compound	theory	remark	result
C/h-BN (one atom on a free-standing monolayer with a single B vacancy)	HSE06-D3(BJ) on r2SCAN+rVV10 geometries	barely checked against measurements	energy relative to an adatom on the pristine sheet (at its deepest site) -12.79 eV
one C atom on unsupported monolayer graphene containing a six-atom ring vacancy with substitutional N at its 6 edge sites	RPBE-D3(0) on r2SCAN+rVV10 geometries	barely checked against measurements	energy relative to an adatom on the pristine sheet (at its deepest site) -2.96 eV
isolated Ga atom on substrate-free 1H-WSe₂ single layer with a through-thickness Se divacancy, one Se atom missing from each face at the same lateral site	RPBE on r2SCAN+rVV10 geometries	the same calculation in r2SCAN+rVV10 missed its lab check	energy relative to an adatom on the pristine sheet (at its deepest site) -1.04 eV; energy relative to an adatom on the pristine sheet (at the transition state for passing through) 1.64 eV
lone strontium atom on a free-standing one-layer 1T-SnS₂ membrane with two S vacancies, one in each face and as near each other as possible	HSE06+rVV10 on r2SCAN+rVV10 geometries	the same calculation in r2SCAN+rVV10 missed its lab check; a lower state that displaces an atom of the sheet isn't counted	energy relative to an adatom on the pristine sheet (at its deepest site) -0.83 eV
lone iridium atom on a free-standing one-layer 1T-PtSe₂ membrane with two Se vacancies, one in each face and as near each other as possible	rev-vdW-DF2 on r2SCAN+rVV10 geometries	the same calculation in r2SCAN+rVV10 missed its lab check; a lower state that displaces an atom of the sheet isn't counted	energy relative to an adatom on the pristine sheet (at its deepest site) -1.90 eV